Simulation summary

compound  symmetry  system  method  remark  result
the aqueous cleavage of the Si-O bond of Si(OSiH3)(OH)2-OSiH3 (a cluster model of SiO2) by HF with H3PO4  -  3 further explicit waters, etchant at 1 mol/L, its parts already together, associative path  LC-ωPBE-D3(BJ)/SMD//B3LYP-D4  this method missed its lab check  Gibbs energy of the product complex relative to the separated reactants (25 °C) 17.5 kJ/mol
a-InGaZnO₄ (6.9 OH/nm²)  -  band of the antisymmetric Mo-O stretch of O bonded to Mo (one mode per cell) at the reacting site before the step O-H* + O-MoO2Cl* → (O)2MoO2* + HCl (earlier: MoO2Cl2 binds at O-H and loses Cl as HCl), cell area 1.2 nm²  DFT (PBEsol)  such values missed their lab check in r2SCAN+rVV10; one small patch, and a learned potential made the glass  harmonic wavenumber 915 cm-1
m-HfO₂  -  fluorine-for-oxygen substitution neighboring a lutetium-for-hafnium substitution, charge +1, spin 1/2, on the O site with 3 Hf at a mean 2.08 Å, about C1 symmetry, nucleus: Hf with 7 O at 2.04 to 2.26 Å, 3.51 Å from the atom with the most spin  HSE06 hybrid DFT  the isotropic part lacks core polarization  isotropic ¹⁷⁷Hf hyperfine coupling a -3.99 MHz; axial ¹⁷⁷Hf hyperfine coupling b (A∥ = a + 2b) 0.06 MHz
silicon (100) surface (2×1) whose dimers each carry one hydrogen atom and one OH group, with all the groups on the same side of the row  -  F atom (in a molecule with no bond to the surface; bonded to C; one of 3 alike) of intact adsorbed CF3COOH, coverage = 0.85/nm2  r2SCAN on r2SCAN+rVV10 geometries  the surface is metastable, as it has a lower form; at best metastable, as a reacted form is lower  Bader charge of F (ground state) -0.66 e; Bader charge of F (with the core hole, counting its charge) 0.07 e; adsorbate's gain of Bader electrons with the core hole (which overstates the charge transfer) 0.06
amorphous oxide with a metal composition of In:Ga:Zn = 3:2:1  -  O atom (bonded to 3 In and 1 Zn at 1.89 to 2.41 Å), pristine, quenched model 8  r2SCAN meta-GGA  such values missed their lab check; a learned potential made the glass  quadrupole coupling C_Q of ¹⁷O 2.43 MHz; field-gradient asymmetry η 0.12
aqueous H₂O₂ + ZrF₃(OSi(OH)₃) reaction that gives ZrF₃(OOH) + Si(OH)₄  -  pure water as a continuum only, non-dissociated solutes at 1 mol/L  ωB97M-V/C-PCM//B3LYP-D4  checked against only a few measurements  Gibbs energy of reaction at 25 °C -0.7 kJ/mol
amorphous oxide with a metal composition of In:Ga:Zn = 1:2:1  -  O atom (bonded to 2 Ga and 1 Zn at 1.85 to 1.89 Å), pristine, quenched model 7  r2SCAN meta-GGA  such values missed their lab check; a learned potential made the glass  quadrupole coupling C_Q of ¹⁷O 5.12 MHz; field-gradient asymmetry η 0.60
hexagonal Ru  #194  Cu_Ru-B_i pair, cell with 96 lattice sites, defect–defect distance 3.31 Å, 3 bridging host atoms, B 6-fold coordinated to Ru  r2SCAN meta-GGA  -  change in the relaxation volume on pairing -0.1 Å³; largest displacement of a host atom 0.14 Å; Bader charge of Cu 0.07 e; shortest Cu-Ru distance 2.64 Å; displacement of Cu off the lattice site 0.03 Å; Bader charge of B -0.05 e
OH-terminated α-cristobalite SiO₂(101) bearing 4.9 single Si–OH groups per square nanometer  -  C atom (in C12H14O3Y; bonded to 3 C and Y; C-C 1.41 to 1.49 Å, C-Y 2.71 Å) of the adsorbed product of the step O-Y(MeCp)2* + O3 → O-Y(MeCp)(MeCpO3)* (earlier: Y(MeCp)3 binds at O-H and loses MeCp as MeCpH), coverage = 0.61/nm2  PBEsol ΔSCF on r2SCAN+rVV10 geometries  not checked against measurements; the product may have lower forms  core-level C 1s binding-energy shift (relative to C bonded to 3 C and Y in gaseous Y(MeCp)3) 0.52 eV
Cl-covered Ge(001)-2×1  -  reaction Ge2H6(g) + Cl* → GeH3* + GeH3Cl(g) (exchange with a surface group; the two bonds swap partners) at a surface Ge atom, 2.56 nm² cell  HSE06-D3(BJ)//r2SCAN+rVV10  not checked against measurements; a higher saddle may lie on the way; the saddle covers only a later part of the step; the saddle covers only part of the step  reverse barrier (from the adsorbed products) 2.29 eV
hydrogen interstitial (H_i) in the vicinity of the monolayer MoS₂/a-Al₂O₃ interface  -  amorphous Al₂O₃ layer, 2.4 Å away from interface 1, bonded to 1 oxygen when the charge is +1 and to 1 hydrogen when it is -1  HSE06+D3(BJ)  one site in one model; its depth differs with its charge  net spin moment (charge state +1) 0.00 μB; length of the H atom's shortest bond, to O (charge state +1) 0.964 Å; intrinsic atomic orbital (IAO) charge of the H atom (charge state +1) 0.42 e
rock salt GaN with Sr on 4.17% of the cation sites and Sn on 4.17% of the cation sites  -  stress-free, one quasi-random Ga44Sr2Sn2N48 cell  r2SCAN+rVV10  this method missed its lab check  energy relative to the wurtzite phase 804.2 meV per formula unit